First-principles data

Calculations on Cu substituted for Si in the [1-10]-tilt Σ9 (221) symmetric grain boundary of fluorite CoSi2 (Si substitutional site, 2.7 Å off the boundary plane, 1 solute/1.27 nm²) with r2SCAN (remark: not checked against measurements) yield a segregation energy from a substitutional site in bulk CoSi2 (negative if bound) of -0.17 eV.
With r2SCAN, we obtain for Al substituting for Si at the coincidence CoSi2–w-AlN interface (Si-terminated CoSi2(111), N-terminated AlN(000-1)) (solute at the most compressed of the Si sites, 1.10 nm² of interface per solute, matching 9:13 surface unit cells, rotated 13.9°, AlN at 0.7% and 0.7% strain) (remark: not checked against measurements; an idealized interface, with no sites tried inside the AlN) a segregation energy from a substitutional site in bulk CoSi2 (negative if bound) of 0.02 eV.
Calculations on Mn on the Si site at the Si-terminated CoSi2(111)/Si-terminated 3C-SiC(111) coincidence interface (Γ = 1/1.10 atoms/nm², 9:13 interface supercell, twisted by 13.9°, SiC lattice strained 1.5% and 1.5%) with r2SCAN (remark: not checked against measurements; an idealized interface, with no sites tried inside the SiC) yield a segregation energy from a substitutional site in bulk CoSi2 (negative if bound) (most stable site) of -0.52 eV.
Calculations on Ti occupying an interfacial Si site in the coincidence-matched Si-terminated CoSi2(111)/N-terminated WC-type TaN(0001) heterostructure (Γ = 1/0.86 atoms/nm², 7:12 interface supercell, twisted by 10.9°, TaN lattice strained -2.2% and -2.2%) with RPBE (remark: not checked against measurements; an idealized interface, with no sites tried inside the TaN; a lower structure may exist; the clean interface may be only metastable) yield a segregation energy from a substitutional site in bulk CoSi2 (negative if bound) (most stable site) of -2.02 eV.
With RPBE, we obtain for Ru occupying an interfacial Si site in the coincidence-matched Si-terminated CoSi2(111)/β-Si3N4(0001) heterostructure (Γ = 1/0.49 atoms/nm², 4:1 interface supercell, twisted by 0°, Si3N4 lattice strained -1.2% and -1.2%) (remark: not checked against measurements; an idealized interface, with no sites tried inside the Si3N4; depends on the coverage, as the cell is narrow) a segregation energy from a substitutional site in bulk CoSi2 (negative if bound) (most stable site) of -0.37 eV.